DFT results

orthorhombic FePS in Pmn21, No. 31 by r2SCAN => states at the Fermi level 0.12 per eV per atom
orthorhombic AlSr2Ge3 in Pnma, No. 62 by r2SCAN => states at the Fermi level 0.21 per eV per atom
tetragonal Al8Mn4Sc in I4/mmm, No. 139 by r2SCAN => states at the Fermi level 0.28 per eV per atom
orthorhombic Mo4P3 in Pnma, No. 62 by r2SCAN => states at the Fermi level 0.51 per eV per atom
orthorhombic Al3Ag4Sr2 in Fmmm, No. 69 by r2SCAN => states at the Fermi level 0.43 per eV per atom
ZrNiAs in P63/mmc by r2SCAN => states at the Fermi level 0.094 per eV per atom
rhombohedral Zn12Ag5Ca2 in R-3m, No. 166 by r2SCAN => states at the Fermi level 0.31 per eV per atom
monoclinic Al7Ag4Ba3 in C2/m, No. 12 by r2SCAN => states at the Fermi level 0.39 per eV per atom
rhombohedral Rh3NiSr2 in R-3m, No. 166 by r2SCAN => states at the Fermi level 0.84 per eV per atom
Sc2NiGe in P21/m by r2SCAN => states at the Fermi level 0.17 per eV per atom
monoclinic Ga3Ba2Si2 in C2/m, No. 12 by r2SCAN => states at the Fermi level 0.42 per eV per atom
monoclinic Y3Ca2Se6 in C2/m, No. 12 by r2SCAN+rVV10 => states at the Fermi level 0.24 per eV per atom